Within r2SCAN, HfTaZrSi6 (space group P2) is found to have a theoretical density of 7.327 g/cm^3, a mean nearest-neighbour distance of 2.622 angstrom, an a of 4.877 angstrom, a unit-cell edge length b of 6.757 angstrom, a c lattice constant of 4.903 angstrom and a lattice angle β of the conventional cell of 119.7 degrees.

Within r2SCAN, AlLaZn (space group C2/m) is found to have a theoretical density of 5.452 g/cm^3, a mean nearest-neighbour distance of 2.745 angstrom, an a of 11.38 angstrom, a unit-cell edge length b of 4.274 angstrom, a c lattice constant of 5.823 angstrom and a lattice angle β of the conventional cell of 95.96 degrees.